At the PBEsol on rescaled r2SCAN geometries level, the Si–Si solute pair (both atoms on Ru lattice sites) in hexagonal ruthenium metal [P6_3/mmc] (96-site supercell) (remark: not checked against measurements; the interaction reaches far, so further shells and periodic images may matter; only an order of magnitude, with no vibrational entropy) shows a log10 of the equilibrium pairing constant (the pairs' concentration over the product of the lone atoms', all per host atom, in dilute solution at 100 °C) of 2.0 and a log10 of the equilibrium pairing constant (the pairs' concentration over the product of the lone atoms', all per host atom, in dilute solution at 400 °C) of 1.6. According to r2SCAN molecular dynamics, the recoil ejection of InF from the surface of initially bare amorphous InGaZnO4, then modified (O replaced by 2 F: 0.9 per nm²) (kick along the outward normal to the group InF as a whole with ligands that it shared with its neighbours, which has 3 In-O and 1 F-Ga bonds to the surface and whose In lies 1.10 Å below the highest atom, 1.16 nm² cell at 0 K, one trajectory after a recoil of 13.1 eV) (remark: a learned potential made the glass) has a kinetic energy of the InF along the normal (at 13.51 fs) of 11.59 eV, a kinetic energy of the InF along the normal (at 24.61 fs) of 9.69 eV, a kinetic energy of the InF along the normal (at 39.52 fs) of 7.19 eV, a kinetic energy of the InF along the normal (at 55.83 fs) of 5.09 eV, a kinetic energy of the InF along the normal (at 78.43 fs) of 3.45 eV and a kinetic energy of the InF along the normal (at 102.43 fs) of 2.26 eV. According to rev-vdW-DF2, Co_6/β-Si3N4(10-10), NH2 density 4.5 nm⁻², NH density 4.5 nm⁻² (lowest form found, unreacted with the surface) (remark: the same calculation in r2SCAN+rVV10 missed its lab check; an atom lies within the surface) has an energy per atom relative to the bulk metal of 1.92 eV, a binding energy per atom against free atoms (positive if bound) of 3.25 eV, an energy to split into adsorbed clusters of 4 and 2 atoms of 3.28 eV and an energy to split into adsorbed clusters of 3 and 3 atoms of 3.57 eV. According to r²SCAN, a Pt-for-Li substitution (PtLi) in ferroelectric LN [R3c] (remark: the spin is unsure) has a local moment on the Pt atom (charge +5, in its PAW sphere) of 0.59 μB, a local moment on the Pt atom (charge +4, in its PAW sphere) of 0.35 μB and a local moment on the Pt atom (charge -2, in its PAW sphere) of 0.00 μB. At the HSE06 level, V_O + N near the interface of o-Hf0.5Zr0.5O2(100) on amorphous Al2O3 (0.0 Å into the amorphous Al2O3 from interface 1) (remark: one site in one model; this method missed its lab check) shows an isotropic N-14 hyperfine coupling of the atom with the most spin (charge state +2) of 19.1 MHz. According to PBEsol ΔSCF on r2SCAN+rVV10 geometries, a C atom (in C8H12Pt; bonded to H and 2 C, and to Ru of the surface; C-C 1.46 to 1.47 Å, C-surface Ru 2.16 Å) of reacted Pt(MeCp)Me3 (split into C8H12Pt (on Al and Ru), CH3 (on Al and Ru) and H (on Ru)) on clean RuAl(110) surface (coverage 1.00 per nm²) (remark: not checked against measurements; other products may be lower) has a core-level C 1s binding-energy shift (relative to C bonded to H, 2 C and Pt in gaseous Pt(MeCp)Me3, C-C 1.43 Å, C-Pt 2.33 Å, after adding the adsorbate-free surface's work function) of -0.77 eV. According to r2SCAN+rVV10, a surface Al atom (bonded to 6 Al, and to N of the adsorbate; 0.6 Å above the adsorbate-free surface's top heavy atom; one of 2 alike) beside intact adsorbed Sn(NMe2)4 on uncovered (111) face of aluminum (coverage 0.91 per nm²) (remark: partly dissociated, with a bond stretched by over 18%; at best metastable, as a reacted form is lower) has a shortest bond length Al-Al of 2.83 Å, a longest bond length Al-Al of 2.93 Å and a bond length Al-N (to the adsorbate) of 1.94 Å. According to r²SCAN, substitutional Zn on the Rh site at the Σ3 (112)[1-10] symmetric tilt grain boundary of CsCl-type RhAl (one solute atom per 0.87 nm²) (remark: not checked against measurements) has a Rice-Wang change in the work of separation per solute atom (negative if embrittling) (solute at its most stable site on either fracture surface) of -1.23 eV, a change in the work of separation per area (solute at its most stable site on either fracture surface) of -0.23 J/m² and a free-surface segregation energy from a substitutional site in bulk RhAl (negative if bound) (solute at its most stable site on either fracture surface) of -2.32 eV. At the PBEsol on HSE06 geometries level, an Y–La defect pair (YHf–LaHf) in baddeleyite-type hafnium dioxide (charge -1, spin 1/2, about C1 symmetry, nucleus: Hf with 7 O at 2.03 to 2.30 Å, 4.0 Å from the atom with the most spin) (remark: this charge is never the stable one) shows a net spin on the atom (in its Voronoi cell) of 0.007 electrons. According to r²SCAN, Se at the Σ5 (210)[001] symmetric tilt grain boundary in bcc Mo (substituting on the most compressed Mo site, one solute atom per 0.89 nm²) (remark: this method missed its lab check) has a segregation energy from a substitutional site in bulk Mo (negative if bound) of -0.66 eV. At the r²SCAN level, an O atom (bonded to 4 In; 3.80 Å from the defect) at an O vacancy holding one H (charge -1; as H on metal; the missing O was bonded to 4 In; nearest metals In at 1.7 Å, In at 2.3 Å, In at 2.4 Å, In at 2.7 Å and In at 3.2 Å) in amorphous In-Ga mixed oxide with a molar In-to-Ga ratio of 3:1 (remark: not checked against measurements; a learned potential made the glass; it may ionize in a larger cell; metals trap two of the electrons, and in HSE06 such forms are almost never as stable as charge +1; without the cell's charged background, about 0.2 eV higher per unit of positive charge; with the core hole its sign may differ) shows an initial-state O 1s binding-energy shift (relative to its element's mean in the defect-free film) of 0.10 eV and an initial-state O 1s binding-energy shift (relative to the same atom without the defect) of 0.05 eV. According to r2SCAN+rVV10, copper (100) surface, bare before adsorption, with 23.7 × 10¹⁴ F atoms/cm² adsorbed (1.01 nm² cell) (remark: a rebuilt layer, which a real surface needn't reach) has a mean Bader charge (added F bonded to 3 Cu, with at least one of those over 0.6 Å above it) of -0.73 e and a mean F-Cu bond length (added F bonded to 3 Cu, with at least one of those over 0.6 Å above it) of 2.071 Å. According to LAK on r2SCAN geometries, Se-doped AlP (F-43m, 7.6×10²⁰ cm⁻³, 3.12% of P sites substituted) (periodic array of neutral dopants, at the undoped r2SCAN lattice, no spin-orbit coupling) (remark: not checked against measurements) has a Fermi level above the conduction band edge of 0.305 eV. According to ωB97M-V/SMD//B3LYP-D4, the wet-etch reaction in which aqueous HF cleaves the Si-O bond of Si(OH)3-OPO(OH)2 (a molecular model of phosphosilicate glass) (3 further explicit waters, etchant at 1 mol/L, associative path) (remark: this method missed its lab check) has a Gibbs energy of the intermediate relative to the separated reactants (adduct, 25 °C) of -19.7 kJ/mol. According to PBEsol ΔSCF on HSE06 geometries, a Si atom (bonded to 3 O at 1.58 to 1.69 Å and 1 Si at 2.39 Å; 1.4 Å from the defect's centre; 2.0 Å into the amorphous SiO2 from the interface) at an O vacancy (charge 0; 3.2 Å into the amorphous SiO2 from the interface) in a stack of a-SiO2/a-InGaZnO4 stack (remark: atoms' shifts narrowly missed their lab check; one small model of the interface; the frozen core made Si's shifts 12% too large in test molecules) has a core-level Si 2p binding-energy shift (relative to the mean line inside the amorphous SiO2 without the defect) of -1.37 eV, an initial-state part of the Si 2p shift (relative to the mean line inside the amorphous SiO2 without the defect) of -0.63 eV and a final-state (screening) part of the Si 2p shift (relative to the mean line inside the amorphous SiO2 without the defect) of -0.74 eV. At the r2SCAN + one-dimensional multiphonon theory with HSE06 coupling level, a H–W defect pair (H_i–W_Hf) in HZO [Pc] (net spin 1 μB at charge 0 and 2 μB at charge -1, in a metastable form at charge 0) (remark: from an extrapolated curve; such values missed their lab check badly, and real capture can be far faster) shows a direct multiphonon capture cross-section at 300 K (electron capture at charge 0) of 5.7e-15 cm². According to r2SCAN + one-dimensional multiphonon theory with HSE06 coupling, a vacancy–Ga defect pair (VO–GaAl) in alpha-aluminium oxide (net spin 0 μB at charge +2 and 1 μB at charge +1, in a metastable form at charge +1) (remark: one charge is never the lowest (negative U); such values missed their lab check badly, and real capture can be far faster) has a direct multiphonon capture cross-section at 300 K (hole capture at charge +1) of 2.3e-21 cm². At the HSE06+D3(BJ)//r2SCAN+rVV10 level, ZnO(10-10)-supported Pd_6 (clean surface, wurtzite phase) (lowest form found, unreacted with the surface) (remark: the same calculation in r2SCAN+rVV10 missed its lab check) shows a binding energy per atom against isolated adatoms (positive if bound) of 0.73 eV, a binding energy per atom against free atoms (positive if bound) of 2.48 eV and an energy to split into adsorbed clusters of 4 and 2 atoms of 1.34 eV. At the r2SCAN+rVV10 level, a gain peak (mostly the antisymmetric deformation of CH3 bonded to N; the lower in wavenumber of 2 such) in the infrared difference spectrum (after less before, reacting groups only, field normal to the surface, 20 cm-1 line width) of the step Si-H* + Hf(NEtMe)4 → Si-Hf(NEtMe)3* + HNEtMe on H-saturated Si(100)-2×1 (two H per dimer, one on each Si) (1.2 nm² cell) (remark: the product may have lower forms) shows a harmonic wavenumber of 1466 cm-1. According to r2SCAN molecular dynamics, a knocked-on fluorine atom in aluminum trifluoride (α-AlF3 structure, bonded to 2 Al, 176-atom cell at 0 K, kicked along [-0.81 -0.19 1 0.1], 79° from pointing at a bonded neighbour, on a line that passes 0.8 Å from the F atom 3.3 Å ahead, one trajectory after a recoil of 35.7 eV) has a kinetic energy of the struck atom (at 342.26 fs) of 0.13 eV. According to PBEsol ΔSCF on r2SCAN+rVV10 geometries, a C atom (bonded to 3 H and N; one of 6 alike) of intact adsorbed ZrCp(NMe2)3 on bare NiSi(010), in the setting Pnma, whose b is the shortest axis (coverage 0.44 per nm²) (remark: its lab check passed, but had no case like this; the thin slab distorts; the surface is metastable, as it has a lower form; partly dissociated, with a bond stretched by over 18%; a charge-transfer final state, so the main line may lie higher) has a core-level C 1s binding energy (from the Fermi level, calibrated to one measured line) of 286.06 eV. At the LAK on r2SCAN geometries level, an O atom (bonded to 1 Ga and 3 Zn at 1.88 to 2.13 Å) in amorphous Ga-Zn mixed oxide with a molar Ga-to-Zn ratio of 1:2 (defect-free, quenched sample 7) (remark: such values missed their lab check; a learned potential made the glass) shows a quadrupole coupling C_Q of ¹⁷O of 3.25 MHz. According to HSE06, a Pd-for-Al substitution (PdAl) in tetragonal GaAlSb2 [P-4m2] (an ordered alloy) has a distance from the Pd atom to its nearest neighbour, Sb (charge 0) of 2.59 Å, a displacement of the Pd atom from the lattice site (charge 0) of 0.10 Å, a distance from the Pd atom to its nearest neighbour, Sb (charge -1) of 2.59 Å, a displacement of the Pd atom from the lattice site (charge -1) of 0.10 Å, a distance from the Pd atom to its nearest neighbour, Sb (charge -2) of 2.57 Å and a displacement of the Pd atom from the lattice site (charge -2) of 0.04 Å. At the DD-r2SCAN level, a B-for-Be substitution (BBe) in wurtzite beryllia [P6_3mc] (net spin 1 μB at charge -2 and 0 μB at charge -3, in a metastable form at charge -3) (remark: it has rearranged away from the named sites; one charge is never the lowest (negative U)) shows a transition level above valence band (-2/-3) of 9.61 eV and a transition level below conduction band (-2/-3) of 2.10 eV. At the r2SCAN with half a core hole level, an O atom (neighbours Ga at 1.81 Å (which has 4 O), Ga at 1.85 Å (4 O), Zn at 1.98 Å (5 O)) in amorphous Ga-Zn mixed oxide with a molar Ga-to-Zn ratio of 1:1 (defect-free, quenched sample 1, 1 eV broadening, energy scale calibrated to ZnO's measured peak) (remark: such values missed their lab check; a learned potential made the glass) shows an onset of the O K-edge absorption (where the cross-section reaches 0.25 Mb) of 532.61 eV, a centroid of the O K-edge absorption (over 528 to 548 eV) of 539.13 eV, a peak energy of the O K-edge absorption (1st of 3 peaks) of 536.9 eV, a peak energy of the O K-edge absorption (2nd of 3 peaks) of 540.2 eV and a peak energy of the O K-edge absorption (3rd of 3 peaks) of 545.4 eV. At the PBEsol level, the band of the Si-O stretch of OH bonded to Si (mixed with the bend of OH bonded to Si; motion of the slab's own bonds; the higher in wavenumber of 2 such; one mode per cell) at the reacting site before the step O-H* + Ir(MeCp)(chd) → O-Ir(chd)* + MeCpH (chd = 1,3-cyclohexadiene) on α-cristobalite SiO2(101) slab bearing 4.9 single silanols (≡Si-OH) per square nanometer of surface (1.6 nm² cell) (remark: not checked against measurements; rough, from few k-points) shows an infrared intensity (per cell, summed over both in-plane directions) of 85 km/mol. At the HSE06 ΔSCF on r2SCAN+rVV10 geometries level, an N atom (in H3N2; bonded to H and N, and to Ge of the surface) of the adsorbed product of the step N2H4 → NHNH2* + H* (N2H4 dissociates at a bond to H) on clean Ge(100)-p(2×2) with buckled dimers (coverage 0.78 per nm²) (remark: not checked against measurements; the product may have lower forms) shows a core-level N 1s binding-energy shift (relative to N bonded to 2 H and N in gaseous N2H4) of -1.89 eV. According to r2SCAN+rVV10, a polar orthorhombic Hf0.5Zr0.5O2(111) thin film (space group Pca2_1) with iridium (111) top and bottom electrodes shorted together (6 cation planes thick, ordered alloy, fcc Ir strained to fit the film, abrupt single-domain model, polarization counted from cubic fluorite, with 1/2 O removed and 1/2 N added for each outermost cation at its top interface, polarized away from the top interface, planes counted from the interface that the polarization points away from) (remark: not checked against measurements) has a density of states at the Fermi level in cation plane 1 of 0.057 per eV per cation, a density of states at the Fermi level in cation plane 2 of 0.0028 per eV per cation, a density of states at the Fermi level in cation plane 3 of 0.00014 per eV per cation, a density of states at the Fermi level in cation plane 4 of 0.00019 per eV per cation, a density of states at the Fermi level in cation plane 5 of 0.0038 per eV per cation and a density of states at the Fermi level in cation plane 6 of 0.066 per eV per cation. At the LDA level, polar orthorhombic (Pca21) Hf0.25Zr0.75O2 with Y on 12.5% of the cation sites and compensating vacancies on 3.12% of the O sites (stress-free, one quasi-random Zr21Hf7Y4O62 cell, lowest unconstrained path found for polarization reversal in 32 formula units) (remark: not checked against measurements; a more distorted form of the stress-free polar phase is lower) shows a switching barrier of 4.1 meV per formula unit. According to LDA, polar orthorhombic (Pca21) ZrO2 with Sn on 6.25% of the cation sites ((111) film at -2% biaxial strain, one quasi-random Zr30Sn2O64 cell, single domain, axis 1 the long one and 3 along the polarization as counted from fluorite) (remark: not checked against measurements) has an elastic constant C44 of 90 GPa, an elastic constant C55 of 100 GPa and an elastic constant C66 of 138 GPa. According to r2SCAN with semicore states, a Ga atom (bonded to 5 O at 1.86 to 2.03 Å) in amorphous In-Ga-Zn oxide (In:Ga:Zn = 2:3:1) (defect-free, quenched sample 3) (remark: such values missed their lab check; a learned potential made the glass) has a quadrupole coupling C_Q of ⁷¹Ga of -12.7 MHz. According to ωB97M-V/SMD//B3LYP-D4, the second intermediate in the aqueous cleavage of the Si-O bond of Si(OH)3-OH by HF with H3PO4 (3 further explicit waters, etchant at 1 mol/L, its parts already together, associative path; at this point: adduct) has a Si-O Wiberg bond order (bond to the leaving group) of 0.68 and an intrinsic atomic orbital charge on the leaving O of -0.88 e.